{"formula": "tetragonal Sc₂Ag₂Cu₂InGa", "sg": "P-4m2, No. 115", "xc": "vdW-DF3-opt1", "atomic volume [Å^3/atom]": 16.5}
{"formula": "orthorhombic Pt₄P₂O₉", "sg": "Pnma, No. 62", "xc": "MACE-MPA-0 (machine-learned potential)", "minimum optical phonon frequency ω_min at the Γ point (imaginary modes negative) [1/cm]": 25.18}
{"formula": "InAl3As2P2", "sg": "P3m1", "case": "-0.5% uniaxial strain along [11-20]", "xc": "PBEsol", "harmonic mean of the directional hole effective masses [m_0]": 0.313, "total energy per atom referenced to zero strain [meV atom⁻¹]": 0.204, "uniaxial tensile stress (negative in compression) [GPa]": -0.522}
{"formula": "orthorhombic TaCu₂", "sg": "Immm, No. 71", "xc": "r2SCAN", "average Fermi velocity [10⁵ m/s]": 5.638}
{"formula": "CdZn2STe2", "sg": "C222", "case": "+1% biaxial strain in the (001) plane", "xc": "HSE06", "a-axis length [Å]": 4.296, "b-axis lattice constant [Å]": 7.297, "unit-cell edge length c [Å]": 9.627, "density ρ [g cm⁻³]": 5.837, "⟨dNN⟩ [Å]": 2.617, "shortest Zn–X distance (X in the first shell) [Å]": 2.502}
{"formula": "Rb2PbS2", "sg": "Ibam", "xc": "AK13", "remark": "doubtful", "harmonic mean of the directional hole effective masses [m_0]": 5.617}
{"formula": "Zn₂SiO₄-V", "case": "(100) in-plane biaxial strain of -3.6%", "xc": "PBEsol", "calculated band gap [eV]": 2.45, "lab value": "unstrained Zn2SiO4 (willemite, R-3): band gap = 5.4 eV"}
{"formula": "monoclinic CsRbAgAs", "sg": "P2₁/m, No. 11", "xc": "HSE06", "ΔHf [eV/atom]": -0.41}
{"formula": "CSe2", "sg": "Pa-3", "case": "at 1 GPa", "xc": "HSE06", "calculated Eg^dir [eV]": 3.088, "harmonic mean of the directional hole effective masses [m_0]": 0.924}
{"formula": "trigonal GaAl₃N₃Sb", "sg": "P3m1, No. 156", "xc": "LDA", "D(E) averaged from about 0.2 eV below to about 0.2 eV above EF [states/eV per atom]": 0.146}
{"formula": "KCdFBrCl", "sg": "Cm", "xc": "PET-MAD-S 1.6 (machine-learned potential)", "VRH shear modulus G [GPa]": 6.66, "Young's modulus E in the Hill approximation [GPa]": 17.67, "maximum phonon frequency at Γ (simulation cell) [1/cm]": 390.7, "total energy minus that of the Pm configuration in which 57% of pairs are unlike [meV atom⁻¹]": -3.521, "Poisson's ratio (Voigt–Reuss–Hill average)": 0.326, "polycrystalline longitudinal sound velocity [km/s]": 2.644}
{"formula": "tetragonal PdAl₃Bi₃", "sg": "I4mm, No. 107", "case": "same cell size and shape as PdIn₃Bi₃", "xc": "HSE06", "remark": "doubtful: a control may not isolate what it is meant to, or may not be quite as described", "D(E) averaged from about 0.2 eV below to about 0.2 eV above EF [states/eV per atom]": 0.442}
{"formula": "orthorhombic Ga₂HfO₅", "sg": "Cmcm, No. 63", "xc": "revTPSS", "threshold energy for strong absorption (10 per micrometer) [eV]": 4.822, "reflectance R at λ = 589 nm [%]": 11.95, "n(589 nm)": 2.057, "extinction coefficient at 589 nm": 0.000, "n(193 nm)": 2.325, "extinction coefficient at 193 nm": 0.974}
{"formula": "tetragonal NiAgGa₄", "sg": "P4/mmm, No. 123", "case": "-3% uniaxial deformation along [001], cell otherwise fixed", "xc": "PBEsol", "D(E) averaged from about 0.2 eV below to about 0.2 eV above EF [states/eV per atom]": 0.326, "uniaxial tensile stress (negative in compression) [GPa]": -3.699}
{"formula": "NbMo2Se4Te2", "sg": "P-6m2", "xc": "rev-vdW-DF2", "D(E) averaged from about 0.2 eV below to about 0.2 eV above EF [states/eV per atom]": 0.446, "spin polarization P close to the Fermi level [%]": -8.29, "largest on-site spin moment [Bohr magnetons]": 0.234}
{"formula": "ZnSbAs", "sg": "P3m1", "case": "-3% biaxial strain in the (0001) plane", "xc": "r2SCAN", "a-axis length [Å]": 3.759, "unit-cell edge length c [Å]": 5.120, "density ρ [g cm⁻³]": 6.944, "⟨dNN⟩ [Å]": 2.679, "shortest Sb–X distance (X in the first shell) [Å]": 2.804, "longest Sb–neighbour distance in the first coordination sphere [Å]": 2.873}